Computed values

According to r2SCAN, HgPt3Y4 (Pm) has a formation enthalpy of -1.1 eV atom⁻¹. At the PBE level, HSi3O5F (Pm) shows a calculated E_gap of 6.1 eV. At the HSE06 level, CuSeCN (P63mc) shows a calculated E_gap of 3.1 eV. At the r2SCAN+rVV10 level, Li2MnBr6 (R-3) shows a calculated E_gap of 0.9 eV. According to r2SCAN+rVV10, Bi2AgRbSe4 (R-3m) has a D_calc of 6.90 g/cm3, an energy relative to the most stable decomposition products of 9 meV per atom and a cohesive energy of the solid of 3.11 eV atom⁻¹. According to r2SCAN+rVV10, KNaSi8 (P2/m) has a D_calc of 1.99 g/cm3 and a cohesive energy of the solid of 4.03 eV atom⁻¹. According to PBEsol+DMFT at 600 K, paramagnetic, V4KO8 (I4/m) (double counting: following, kelvin: 600) has a paramagnetic DMFT band gap of 0.0 eV, a DMFT mass renormalization of 3.1, a Sommerfeld parameter γ per f.u. in dynamical mean-field theory (DMFT) of 113.8 mJ/(mol K²), a largest dynamically screened local magnetic moment along a single axis in the paramagnetic phase (DMFT) of 1.1 μB and a largest instantaneous local magnetic moment along one axis from DMFT of 1.68 μB. According to PBE, CrLi2Sb (I4/mmm) has a magnetization M of 0.0 μB/atom.